Calculated properties

crystal; symmetry; system; method; remark; total effective activation energy Q for diffusion perpendicular to the c axis by the W antisite/vacancy defect pair at 300 °C, sum of formation and migration terms [eV]; effective activation energy for divacancy-mediated diffusion in the basal plane at 300 °C (formation + migration) [eV]
hexagonal Al5W; P6322, hexagonal; off-stoichiometric, +0.2 at.% Al; r²SCAN + dilute-defect thermodynamics; "this method missed its lab check on diffusion in compounds; a lower path may exist"; 6.70; 6.05